Computed values

[MACE-MPA-0 (machine-learned potential)] Ga₂Mg₂O₅ in P6₃/mmc, hexagonal (remark: without LO-TO splitting): highest phonon wavenumber at q = 0 (without LO–TO splitting) = 622 cm⁻¹
[PET-OMat-S (machine-learned potential)] C₂GeSi₇ in Cm, monoclinic (remark: without LO-TO splitting): highest phonon wavenumber at q = 0 (without LO–TO splitting) = 702 cm⁻¹